POF (P21) was studied in rVV10 (remark: doubtful), where its harmonic mean of the directional hole effective masses equals 1.164 m₀.

Within r2SCAN+D3(BJ), C4H10Se (P21) is found to have a harmonic mean of the directional hole effective masses of 4.051 m₀.

Within PBEsol+D3, ordered Mg0.5Hg0.5GeP2 (I-4) (uniaxial [001] strain of -1.2%) is found to have a harmonic mean of the directional hole effective masses of 0.260 m₀, a strain energy per atom of 0.502 meV/atom and a σ (uniaxial, tension positive) of -0.598 GPa.

Within PBEsol, MgPb2Se3 (Immm) is found to have a harmonic mean of the directional hole effective masses of 0.188 m₀.

Within PBEsol, TaCu3S3Te (R3m) (uniaxial [1-100] strain of +1%) is found to have a harmonic mean of the directional hole effective masses of 0.582 m₀, a strain energy per atom of 0.359 meV/atom and a σ (uniaxial, tension positive) of 0.601 GPa.

Within PBEsol, scandium orthotantalate (P21) (applied [100]–[010] shear of +4.5%) (remark: doubtful) is found to have a harmonic mean of the directional hole effective masses of 3.413 m₀.

BaLaNO (Pca21) was studied in r2SCAN, where its harmonic mean of the directional hole effective masses equals 1.730 m₀.

YbFCl (P4/nmm) was studied in SCAN (remark: doubtful), where its harmonic mean of the directional hole effective masses equals 1.250 m₀.

Hf2PtS2Se4 (Cm) (+2% uniaxial strain along [001], other dimensions held) was studied in r2SCAN+D3(BJ), where its harmonic mean of the directional hole effective masses equals 0.424 m₀, its strain energy per atom equals 1.081 meV/atom and its σ (uniaxial, tension positive) equals 0.837 GPa.

Ga2ZnAg2S5 (Cm) was studied in r2SCAN, where its harmonic mean of the directional hole effective masses equals 0.834 m₀.

C22H25Br2NO2S2Pb (P-1) was studied in PBEsol (remark: doubtful), where its harmonic mean of the directional hole effective masses equals 4.094 m₀.

Within PBEsol, ordered PbCd2Se1.5Te1.5 (Cm) is found to have a harmonic mean of the directional hole effective masses of 0.713 m₀.

Within HSE06, Ba2SrPbS4 (P2/m) (on the lattice of Ba2SrCaS4) (remark: doubtful) is found to have a harmonic mean of the directional hole effective masses of 0.551 m₀.

Within LDA, ordered W0.25Mo0.75Se2 (P-6m2) ((0001)-plane biaxial strain: -2%) (remark: doubtful) is found to have a harmonic mean of the directional hole effective masses of 0.627 m₀.

C28H14O6 (P21/c) (2 GPa) was studied in MVS, where its harmonic mean of the directional hole effective masses equals 2.243 m₀.

Si2H2Cl4 (P21/c) (in the Ge2H2Cl4 lattice) was studied in LDA (remark: doubtful), where its harmonic mean of the directional hole effective masses equals 3.362 m₀.

In experiments on SnSe (Pnma), the hole mass is 0.15 m_e (orthorhombic, density-of-states). Within rev-vdW-DF2, α-SnSe (Pnma) is found to have a harmonic mean of the directional hole effective masses of 0.266 m₀ and a median photon energy of the optical transitions of 2.418 eV.

BiO2 (C2/c) (+2% biaxial strain in the (001) plane) was studied in r2SCAN (remark: doubtful), where its harmonic mean of the directional hole effective masses equals 1.960 m₀.

Within r2SCAN+D4, 3R-CuLaO2 ((10-10)-plane biaxial strain: +0.8%) (remark: doubtful) is found to have a harmonic mean of the directional hole effective masses of 2.061 m₀.

WMgN2 (P63/mmc) ((0001)-plane biaxial strain: +1%) was studied in MN12-L, where its harmonic mean of the directional hole effective masses equals 0.361 m₀.

AlLaF6 (Fm-3m) (uniaxial [110] strain of +2%) was studied in r2SCAN (remark: doubtful), where its harmonic mean of the directional hole effective masses equals 5.706 m₀.

Rb4HfS4 (I-42m) was studied in rMGGAC, where its harmonic mean of the directional hole effective masses equals 3.356 m₀.

TiSn3S7Se (R3m) was studied in WC, where its harmonic mean of the directional hole effective masses equals 0.864 m₀.

Ti2Al2O7 (C2/c) was studied in PBEsol (remark: doubtful), where its harmonic mean of the directional hole effective masses equals 2.806 m₀.

ordered Sn0.3Si0.7 (Cm) was studied in r2SCAN, where its harmonic mean of the directional hole effective masses equals 0.166 m₀.

Within r2SCAN, MgUSr2O6 (Fm-3m) is found to have a harmonic mean of the directional hole effective masses of 3.092 m₀, an isotropic shear modulus μ (Hill approximation) of 61.11 GPa, an isotropic Young's modulus in the Voigt–Reuss–Hill (VRH) scheme of 157.2 GPa, a C11 of 206.6 GPa and a C12 of 80.78 GPa.

GeHfO3 (Pm-3m) (6 GPa) was studied in TASK (remark: doubtful), where its harmonic mean of the directional hole effective masses equals 2.183 m₀.

Within PBEsol, ordered In0.125Al0.875As (Pmm2) is found to have a harmonic mean of the directional hole effective masses of 0.227 m₀.

Within r2SCAN+D3(BJ), C6H8Cl6Cu2N4 (P-1) ((001)-plane biaxial strain: -1.6%) (remark: not the ground state; doubtful) is found to have a harmonic mean of the directional hole effective masses of 1.522 m₀.

Within PBEsol, TlLi2BiCl6 (R-3) (at 1 GPa) is found to have a harmonic mean of the directional hole effective masses of 0.682 m₀.

half-Heusler PtTiGe (F-43m) (applied [001]–[110] shear of +2.4%) was studied in MS2, where its harmonic mean of the directional hole effective masses equals 0.651 m₀.

Within r2SCAN, α-silver gallate (uniaxial [0001] strain of -0.8%) (remark: doubtful) is found to have a harmonic mean of the directional hole effective masses of 0.707 m₀.